Calculated properties

Crystal  Symmetry  System  Method  Remark  Result  lab value
Na$_3$Zn$_2$SbO$_6$  No. 12  -  DFT-r2SCAN  -  shear modulus μ 63 GPa; Young's modulus E 159 GPa  -
Rb$_3$Y(BO$_3$)$_2$  No. 58  -  r2SCAN+rVV10  -  calculated band gap E$_g$ 3.61 eV  -
Ca$_3$Ni$_4$Sn$_4$  No. 217  -  DFT-r2SCAN  -  width of the hyperbolic energy window 0.00 eV; chroma C* 3; CIELAB lightness 74; redness (a*) 2; b* color value (+ yellow, − blue) -1; smallest eigenvalue of the plasma frequency tensor 2.70 eV  -
orthorhombic NiGe  Pnma  (101) surface, no spin  DFT-r2SCAN  -  workfunction 4.94 eV  -
Ag2MgMnO4  P2/c  -  DFT-r2SCAN  -  max. atomic moment 2.54 μ_B; saturation magnetic polarisation J$_s$ 0.00 T; magnetic energy difference ΔE = E$_{other}$ − E$_{FM}$ (lowest-energy other order) -4 meV per magnetic atom  -
Tb$_2$PtAl$_4$Ge$_2$  No. 139  -  DFT-PBEsol  -  phonon-limited electrical resistivity at 300 K in the lowest-resistivity direction 20.04 μΩ·cm; electrical resistivity anisotropy ratio (max/min) 4.32; electron-phonon resistivity at 77 K in the Ziman approximation 4.42 μΩ·cm; relative temperature coefficient of the electron-phonon resistivity, d(ln ρ)/dT, at 300 K 0.361 % per K; Drude transport lifetime τ$_{tr}$ at T = 300 K 11.0 fs; Drude plasma frequency ω$_p$ from PBEsol 4.06 eV  -
CaTe$_2$O$_5$  No. 14  -  DFT-r2SCAN  -  magnetic moment 0.00 Bohr magnetons per atom  -
Li$_6$Sr$_5$  No. 65  -  DFT-r2SCAN  -  magnetic moment 0.00 Bohr magnetons per atom  -
gurimite (Ba$_3$V$_2$O$_8$)  -  -  DFT-r2SCAN  -  crystal density 5.16 g/cc; formation energy with respect to competing phases -141 meV/atom; cohesion energy 6.08 eV/atom  density = 5.14 g/cm³
Zr4TiSiSb2  I4/mcm  -  DFT-r2SCAN  the magnetic order is undecided  magnetic moment 0.00 Bohr magnetons per atom  -
SrCu$_2$Si$_2$ (101) surface  No. 139  -  DFT-PBEsol  -  γ$_{surf}$ 1.23 J m⁻²  -
TiSCl  No. 59  -  r2SCAN+rVV10  -  b-axis plasma frequency 1.14 eV; ω$_p$,c 0.25 eV; intraband plasma frequency maximised over crystal directions 2.76 eV  -
Ag$_6$ZnSn  No. 38  -  DFT-r2SCAN  -  calculated band gap E$_g$ 0.00 eV  -
TiTaN  No. 156  -  DFT-r2SCAN  -  magnetic moment 0.00 Bohr magnetons per atom  -
Y$_3$RuGe$_2$  No. 62  -  DFT-PBEsol  -  magnetic moment 0.00 Bohr magnetons per atom  -
InAsSe  No. 36  -  r2SCAN+rVV10  -  magnetic moment 0.00 Bohr magnetons per atom  -
Ag$_2$Mg$_2$TeO$_6$  No. 12  -  r2SCAN+rVV10  -  crystal density 5.43 g/cc; formation energy with respect to competing phases 27 meV/atom; cohesion energy 4.31 eV/atom  -
ordered Sc$_2$Se$_{0.5}$S$_{2.5}$  No. 12  -  AMSET without the carriers' screening of phonons (r2SCAN's bands fitted to HSE06's, with spin-orbit coupling)  -  relative contribution of polar optical phonons to electron scattering in the pure crystal at 600 K 89 %; n-type power factor anisotropy at 600 K (AMSET, best-axis peak over worst-axis value at the same doping) 1000; AMSET power factor at 600 K and optimal electron doping along the most favourable axis 8.1 μW/(cm K²); electrical conductivity σ calculated with AMSET for 10¹⁹ cm⁻³ electron doping at 600 K 25 S/cm; electron mobility at n = 10¹⁹ cm⁻³ and 600 K (AMSET) 15 cm² V⁻¹ s⁻¹  -
Al2TeSe4  I4/m  -  r2SCAN+rVV10  -  shear modulus μ 25 GPa; Young's modulus E 56 GPa  -
icosahedral boron arsenide (B$_6$As)  -  -  r2SCAN+rVV10  -  formation energy from the elements -0.21 eV/atom  -
TiB  No. 62  -  phonons alone in r2SCAN, at 300 K  -  r2SCAN electron mean free path at 300 K 7.3 nm  -
Ni5Zn2Sb  Cmmm  -  r2SCAN, from the optical spectrum  -  ω$_p$,intra 3.62 eV  -
TaNi$_2$Te$_2$  No. 62  -  r2SCAN, from the optical spectrum  -  ω$_p$,intra 2.83 eV  -
La3TlO  Pm-3m  -  r2SCAN, for the best-conducting or the mean polarisation  above a zero of ε1 at 0.81 eV that is too damped to count  lowest plasmon excitation energy (polarization-averaged or polarized along the best-conducting direction) 8.32 eV  -